Simulation summary

| Compound | System | Method | Remark | Result |
|---|---|---|---|---|
| amorphous InGaZnO4 with 6.9 OH per nm² | N atom (bonded to 2 C and Si) of intact adsorbed SiH(NMe2)3, coverage 0.86 per nm² | HSE06 ΔSCF on r2SCAN+rVV10 geometries | its lab check passed, but had no case like this; one small patch, and a learned potential made the glass; the surface is metastable, as it has a lower form; at best metastable, as a reacted form is lower | N 1s BE (vs. E_vac of the adsorbate-free surface, one-point calibration to experiment) 402.79 eV |
| pristine (001) facet of C54-type TiSi2 | N atom (in N2; bonded to N, and to Ti of the surface) of reacted N2O (split into N2 (on Ti) and O (on Si and Ti)), adsorbate coverage of 0.64 per nm² | RPBE ΔSCF on r2SCAN+rVV10 geometries | its lab check passed, but had no case like this; the thin slab distorts; the surface is metastable, as it has a lower form; other products may be lower | EB(N 1s) (EF = 0, calibrated to one experimental line) 399.78 eV |
| amorphous Si3N4 with 4.3 NH2 and 4.3 NH per nm² | surface N atom (bonded to H and Si, and to Hf of the adsorbate; 0.7 Å below the adsorbate-free surface's top heavy atom) beside reacted HfI4 (split into HfI3 (on N) and I (on Si)), coverage 0.86 per nm² | HSE06 ΔSCF on r2SCAN+rVV10 geometries | its lab check passed, but had no case like this; one small patch, and a learned potential made the glass; the surface is metastable, as it has a lower form; other products may be lower | N 1s BE (vs. E_vac of the adsorbate-free surface, one-point calibration to experiment) 400.55 eV; N 1s binding energy shift relative to the substrate peak -0.52 eV |
| Ru(0001) slab with H adatoms in threefold fcc sites at full monolayer coverage | N atom (bonded to H, 2 C and Zr) of intact adsorbed Zr(NMe2)4, adsorbate coverage of 0.99 per nm² | r2SCAN ΔSCF on r2SCAN+rVV10 geometries | its lab check passed, but had no case like this; partly dissociated, with a bond stretched by over 18%; a bond of the surface opens | EB(N 1s) (EF = 0, calibrated to one experimental line) 399.20 eV |
| amorphous HfO2 with 6.7 OH per nm² | N atom (in C8H25HfN4; bonded to 2 C and Hf, and to Hf of the surface) of reacted Hf(NMe2)4 (turned into C8H25HfN4 (with H from the slab, on Hf and O)), coverage 0.84 per nm² | r2SCAN ΔSCF on r2SCAN+rVV10 geometries | its lab check passed, but had no case like this; one small patch, and a learned potential made the glass; other products may be lower | N 1s BE (vs. E_vac of the adsorbate-free surface, one-point calibration to experiment) 402.43 eV |
| non-crystalline Al2O3 carrying 7.2 OH per nm² of surface | N atom (bonded to 2 H and C, and to Al of the surface) of intact adsorbed aniline, adsorbate coverage of 0.90 per nm² | PBEsol ΔSCF on r2SCAN+rVV10 geometries | one small patch, and a learned potential made the glass; the surface is metastable, as it has a lower form | N 1s BE (vs. E_vac of the adsorbate-free surface, one-point calibration to experiment) 406.10 eV |
| CH3-terminated amorphous SiO2 (4.1 Si-CH3 nm⁻²) | N atom (in a molecule with no bond to the surface; bonded to 2 C and Si; one of 2 alike) of intact adsorbed SiH2(NEt2)2, adsorbate coverage of 0.69 per nm² | PBEsol ΔSCF on r2SCAN+rVV10 geometries | its lab check passed, but had no case like this; one small patch, and a learned potential made the glass | N 1s BE (vs. E_vac of the adsorbate-free surface, one-point calibration to experiment) 402.72 eV |
| clean Si(100)-p(2×2) with buckled dimers | N atom (in C6H18N3Sn; bonded to 2 C and Sn) of reacted Sn(NMe2)4 (split into C6H18N3Sn (on Si) and C2H6N (on Si)), adsorbate coverage of 0.85 per nm² | PBEsol ΔSCF on r2SCAN+rVV10 geometries | its lab check passed, but had no case like this; other products may be lower | N 1s BE (vs. E_vac of the adsorbate-free surface, one-point calibration to experiment) 403.23 eV |
| bare TiN (100) substrate | surface N atom (bonded to 5 Ti, and to Mo of the adsorbate; 0.1 Å below the adsorbate-free surface's top heavy atom) beside the adsorbed product of the step MoO2Cl* → MoO2* + Cl* (earlier: MoO2Cl2 dissociates at its bond to Cl), adsorbate coverage of 0.86 per nm² | PBEsol ΔSCF on r2SCAN+rVV10 geometries | its lab check passed, but had no case like this; the product may have lower forms | EB(N 1s) (EF = 0, calibrated to one experimental line) 397.92 eV; N 1s binding energy shift relative to the substrate peak 0.48 eV |
| Mo(110) surface with a 1/2 ML (2×1) oxygen overlayer in threefold sites | N atom (bonded to 2 H, and to 2 Mo of the surface) of intact adsorbed NH2, adsorbate coverage of 0.89 per nm² | r2SCAN ΔSCF on r2SCAN+rVV10 geometries | - | EB(N 1s) (EF = 0, calibrated to one experimental line) 398.02 eV |
| (2×2)-O_fcc/Ir(111) at θ_O = 0.25 | N atom (bonded to 2 C and Ta; N-C 1.45 to 1.46 Å, N-Ta 2.04 Å; one of 2 alike) of intact adsorbed Ta(NMe2)5, adsorbate coverage of 0.98 per nm² | PBEsol ΔSCF on r2SCAN+rVV10 geometries | its lab check passed, but had no case like this; at best metastable, as a reacted form is lower; the hole is probably overscreened in this small cell | EB(N 1s) (EF = 0, calibrated to one experimental line) 397.90 eV |
| bare GaN (10-10) substrate | N atom (in C4H12NSi; bonded to 2 C and Si, and to Ga of the surface) of reacted SiMe3(NMe2) (split into C4H12NSi (on Ga and N) and CH3 (on Ga)), adsorbate coverage of 1.01 per nm² | r2SCAN ΔSCF on r2SCAN+rVV10 geometries | its lab check passed, but had no case like this; other products may be lower | N 1s BE (vs. E_vac of the adsorbate-free surface, one-point calibration to experiment) 404.84 eV; N 1s binding energy shift relative to the substrate peak 3.05 eV; N 1s XPS shift due to initial-state effects, measured from the substrate's own peak 1.99 eV; final-state term of ΔEB(N 1s) relative to the substrate peak 1.06 eV |
| bare NiAl (110) substrate | N atom (bonded to 2 C and Si, and to Al of the surface; one of 2 alike) of intact adsorbed SiMe2(NMe2)2, adsorbate coverage of 1.08 per nm² | PBEsol ΔSCF on r2SCAN+rVV10 geometries | its lab check passed, but had no case like this; the hole is probably overscreened in this small cell | EB(N 1s) (EF = 0, calibrated to one experimental line) 399.95 eV |
| clean NiSi(010) (Pnma setting, b the shortest axis) | N atom (in C6H18N3Si; bonded to 2 C and Si; N-C 1.45 Å, N-Si 1.72 Å) of reacted SiH(NMe2)3 (split into C6H18N3Si (on Si) and H (on Ni)), adsorbate coverage of 0.89 per nm² | RPBE ΔSCF on r2SCAN+rVV10 geometries | its lab check passed, but had no case like this; the thin slab distorts; the surface is metastable, as it has a lower form; other products may be lower; the hole is probably overscreened in this small cell | EB(N 1s) (EF = 0, calibrated to one experimental line) 399.20 eV |
| AlN(10-10), with one F on each top Al and one H on each top N | - | r2SCAN ΔSCF on r2SCAN+rVV10 geometries | its lab check passed, but had no case like this | BE(N 1s) relative to E_vac for interior atoms ~6 Å beneath the surface (single-line experimental calibration) 403.44 eV |
| monoclinic HfO2(010) between TiN(001) electrodes | added N atom (bonded to 1 Ti at 2.09 Å and 4 Hf at 2.18 to 2.38 Å; 2.1 Å into the monoclinic HfO2(010) from the electrode's outer plane) at interstitial N (2.1 Å into the monoclinic HfO2(010) from the electrode's outer plane) in a stack | r2SCAN ΔSCF | atoms' shifts narrowly missed their lab check; one small model of the interface; the stack has a lower, rebuilt form; includes a wider rearrangement of the stack; atoms move off their sites | EB(N 1s) relative to EF, calibrated to one measured peak 396.62 eV; N 1s core-level shift relative to the mean binding energy inside the defect-free electrode -0.41 eV |
| OH-terminated anatase TiO2(001) (4.7 terminal OH nm⁻²) | N atom (in C11H24HfN3; bonded to H, 2 C and Hf) of reacted HfCp(NMe2)3 (turned into C11H24HfN3 (with H from the slab, on O)), adsorbate coverage of 0.78 per nm² | HSE06 ΔSCF on r2SCAN+rVV10 geometries | its lab check passed, but had no case like this; the real surface's full reconstruction is left out; other products may be lower | N 1s BE (vs. E_vac of the adsorbate-free surface, one-point calibration to experiment) 405.14 eV |
| clean CoSi2(111) with the surface stacking sequence Si/Co/Si | N atom (in N2; bonded to N, and to Co of the surface) of reacted N2O (split into N2 (on Co) and O (on Si)), adsorbate coverage of 0.91 per nm² | PBEsol ΔSCF on r2SCAN+rVV10 geometries | its lab check passed, but had no case like this; other products may be lower | EB(N 1s) (EF = 0, calibrated to one experimental line) 400.09 eV |
| pristine Rh(111) | N atom (in N2; bonded to N) of reacted N2O (split into N2 (on Rh) and O (on Rh)), adsorbate coverage of 1.01 per nm² | RPBE ΔSCF on r2SCAN+rVV10 geometries | other products may be lower | EB(N 1s) (EF = 0, calibrated to one experimental line) 398.83 eV |
| bare RuAl (110) substrate | N atom (in H4NSi3; bonded to 3 Si) of reacted trisilylamine (split into H4NSi3 (on Al and Ru) and 5 × H (on Ru)), adsorbate coverage of 1.00 per nm² | PBEsol ΔSCF on r2SCAN+rVV10 geometries | its lab check passed, but had no case like this; other products may be lower | EB(N 1s) (EF = 0, calibrated to one experimental line) 396.51 eV |
| amorphous ZrO2 between TiN(001) electrodes | mean line of the regular N atoms inside the electrode in a stack | r2SCAN ΔSCF | one small model of the interface; the stack has a lower, rebuilt form | EB(N 1s) relative to EF, calibrated to one measured peak 397.15 eV |
| TaN(001)/m-HfO2(001)/TaN(001) stack | N atom (bonded to 6 Ta at 2.12 to 2.40 Å; 2.2 Å into the electrode from the electrode's outer plane) in a stack | LAK ΔSCF on r2SCAN geometries | atoms' shifts narrowly missed their lab check; one small model of the interface; the stack has a lower, rebuilt form | EB(N 1s) relative to EF, calibrated to one measured peak 398.00 eV; N 1s core-level shift (CLS) with respect to the mean line inside the electrode 0.36 eV |
| pristine Cu(111) | N atom (in N2; bonded to N, and to Cu of the surface) of reacted N2O (split into N2 (on Cu) and O (on Cu)), adsorbate coverage of 1.14 per nm² | r2SCAN ΔSCF on r2SCAN+rVV10 geometries | other products may be lower | EB(N 1s) (EF = 0, calibrated to one experimental line) 400.67 eV |
| gaseous tetrakis(diethylamido)zirconium (Zr(NEt2)4) | N atom (bonded to 2 C and Zr; one of 4 alike), isolated molecule | RPBE ΔSCF on r2SCAN+rVV10 geometries | its lab check passed, but lacked some of these elements | vacuum-referenced N 1s core-level binding energy calibrated against one experimental peak 402.42 eV; XPS chemical shift of N 1s vs. N bonded to 3 H in NH3(g) -3.10 eV |
| bare w-ZnO(10-10) | N atom (in C4H12HfN2; bonded to 2 C and Hf, and to Zn of the surface; one of 2 alike) of the adsorbed product of the step Hf(NMe2)3* → Hf(NMe2)2* + NMe2* (earlier: Hf(NMe2)4 dissociates at its bond to NMe2), adsorbate coverage of 0.75 per nm² | PBEsol ΔSCF on r2SCAN+rVV10 geometries | its lab check passed, but had no case like this; the product may have lower forms | N 1s BE (vs. E_vac of the adsorbate-free surface, one-point calibration to experiment) 403.52 eV |